First-principles data

- Si, N_Si-O_i pair, defect charge of -1: DFT-r2SCAN (remark: such values missed their lab check; one k-point can split like atoms by about 0.3 eV; the frozen core may make Si's shifts 10 to 20% too large) initial-state Si 2p core-level binding energy shift relative to the pristine crystal for an atom 1.0 Å from the defect center 0.72 eV, initial-state Si 2p core-level binding energy shift relative to the pristine crystal for an atom 2.2 Å from the defect center 0.69 eV, silicon 2p initial-state chemical shift in binding energy, referenced to the perfect lattice, for the atom with the 4th highest value among 4 distinct kinds lying 3.0 Å from the centre of the defect -1.13 eV, Si 2p EB(defective) − EB(pristine), initial state only, single atom, 3rd highest value of 4 kinds of site at 3.0 Å from the defect centre -0.48 eV, Si 2p BE(defective) − BE(pristine), initial state only, single atom, 2nd highest value of 4 kinds of site at 3.0 Å from the defect centre 0.21 eV, initial-state Si 2p core-level binding-energy shift relative to the perfect crystal (single atom 3.0 Å from the defect center, highest value among 4 inequivalent sites at that distance) 0.44 eV
- zinc-blende SiGe, F_i-H_i pair, 0 charge state in the ordered alloy: DFT-r2SCAN (remark: such values missed their lab check; one k-point can split like atoms by about 0.3 eV; the frozen core may make Si's shifts 10 to 20% too large) initial-state Si 2p core-level binding energy shift relative to the pristine crystal for an atom 0.0 Å from the defect center 0.50 eV, Si 2p binding-energy shift from the defect-free crystal in the initial-state approximation (average of 3 atoms 3.5 Å from the defect center) -0.06 eV, Si 2p binding-energy shift from the defect-free crystal in the initial-state approximation (average of 3 atoms 4.5 Å from the defect center) 0.08 eV
- beta-Si3N4, C_Si-H_i pair, defect charge of +1: DFT-r2SCAN (remark: such values missed their lab check) initial-state Si 2p core-level binding energy shift relative to the pristine crystal for an atom 2.8 Å from the defect center 0.14 eV, initial-state Si 2p core-level binding energy shift relative to the pristine crystal for an atom 2.9 Å from the defect center 0.12 eV, initial-state Si 2p core-level binding energy shift relative to the pristine crystal for an atom 3.0 Å from the defect center 0.80 eV, initial-state N 1s core-level binding energy shift relative to the pristine crystal for an atom 3.1 Å from the defect center 0.37 eV, initial-state Si 2p core-level binding energy shift relative to the pristine crystal for an atom 3.1 Å from the defect center 0.72 eV, initial-state N 1s core-level binding energy shift relative to the pristine crystal for an atom 3.2 Å from the defect center 0.43 eV
- α-quartz SiO2, C_O-F_i pair, defect charge of +1: DFT-r2SCAN (remark: such values missed their lab check; the frozen core may make Si's shifts 10 to 20% too large) initial-state Si 2p core-level binding-energy shift relative to the perfect crystal (single atom 2.2 Å from the defect center, lower value of the 2 inequivalent sites at that distance) 1.10 eV, initial-state Si 2p core-level binding energy shift relative to the pristine crystal for an atom 2.2 Å from the defect center (higher value of 2 inequivalent site types at that distance) 1.20 eV, initial-state Si 2p core-level binding energy shift relative to the pristine crystal for an atom 3.3 Å from the defect center 0.79 eV, initial-state Si 2p core-level binding energy shift relative to the pristine crystal for an atom 3.6 Å from the defect center 0.69 eV